Compound & System & Functional & Remark & Log10 of the uptake rate on bare Si over that on Si3N4 (400 °C) & Log10 of the uptake rate on bare Si over that on Si3N4 (500 °C) & Log10 of the uptake rate on bare Si over that on Si3N4 (600 °C) \\
\hline
bare Si(100), with buckled dimers (p(2×2)) versus amorphous Si3N4 with 4.3 NH2 and 4.3 NH per nm² & initial uptake of SiH3Cl with no inhibitor, under 10 Pa of precursor & transition-state theory on optB88-vdW//r²SCAN+rVV10 (no better than guessing on published processes) & r2SCAN+rVV10 missed its lab check on sticking probabilities; first steps on ideal surfaces, not a film's selectivity; one patch of a glass that a learned potential made; the slab has a lower form; this approach missed its lab check on selectivity & 1.4 & 1.2 & 0.4 \\